Calculated properties

Formula	Symmetry	System	Theory	Mean distance to the nearest neighbour [Å]	Distance between the film's outermost nuclei [Å]	Shortest distance between two atoms [Å]
ZrTiN2	C2/m	(010) surface, 14.0 Å film	PBEsol	2.095	12.34	1.969
CoWP(010) surface	Pnma, orthorhombic	d_slab = 5.6 Å	PBE	2.278	4.205	2.189
AgCu₆(001) surface	C2/m, monoclinic	d_slab = 11.5 Å	r2SCAN	2.496	10.53	2.455
Rh2O3(II)-type indium oxide(010) surface	-	d_slab = 8.4 Å	PBE	2.122	7.814	2.032